{"compound": "TaVPt6", "space_group": "Pmm2", "method": "r2SCAN", "theoretical band gap [eV]": 0.00}